Simulation summary

crystal  symmetry  case  theory  remark  substitution energy E_sub [eV]
SrPt2Zn3  P6/mmm  La-on-Sr substitution, 1 in 6  AM05  doubtful: it includes the strain energy of another functional's geometry  -0.5
Sr2Rh5Sb4  Fmmm  Bi-on-Sb substitution, 1 in 12  DFT-r2SCAN  -  0.8
ordered In0.25Ga0.75N  Pmm2  P-on-N substitution (next to 2 Ga and 2 In), 1 in 16  DFT-r2SCAN  -  1.8
Be2Nb3  P4/mbm  Mo-on-Nb substitution (12-fold site), 1 in 18  DFT-PBEsol  -  -0.3